When the reaction MoCp(CO)2(NO)* + O* → Mo(CO)2(NO)* + cyclo[CH(O)CHCHCHCH]* on Mo(321) precovered with 10.8 O per nm² (1.67 nm² cell) is calculated with harmonic transition-state theory on RPBE//rev-vdW-DF2 (remark: the surface itself rearranges; the layer rearranges into a higher form than its reference, and a lower one may exist; only an estimate, as no saddle converged; may be too fast, as any rise to the separated fragments isn't counted), the log10 of the forward rate constant in s⁻¹ at 200 °C, per site at unit coverages is -40.9, the log10 of the forward rate constant in s⁻¹ at 300 °C, per site at unit coverages is -31.3 and the log10 of the forward rate constant in s⁻¹ at 400 °C, per site at unit coverages is -24.6. When a Ga atom (bonded to 4 O at 1.82 to 1.87 Å) (the 3rd highest in coupling of 3 such) in a-InGaO (In:Ga = 1:5) (defect-free, quenched sample 4) is calculated with r2SCAN with semicore states (remark: such values missed their lab check; a learned potential made the glass; the sign means little, as η is near 1), the ⁷¹Ga quadrupolar coupling constant C_Q is -13.3 MHz.